Formula & Symmetry & Method & Result \\
\hline
Cs2TlAlH6 & Fm-3m & r2SCAN & formation energy -0.20 eV per atom \\
ScGaS$_2$ & P6$_3$/mmc, hexagonal & r2SCAN & electron mass (in the ab plane) 0.64 m_e; electron mass (along c) 11 m_e \\
Rb$_3$KU$_2$Te$_6$ & C2/m, monoclinic & HSE06 & calculated band gap 1.63 eV \\
C$_{10}$H$_4$N$_2$S$_2$ & P$\bar{1}$, triclinic & r2SCAN+rVV10 & elastic constant (C11) 19.5 GPa; elastic constant (C12) 7.7 GPa; elastic constant (C13) 6.6 GPa; elastic constant (C22) 45.4 GPa; elastic constant (C23) 18.2 GPa; elastic constant (C33) 28.7 GPa \\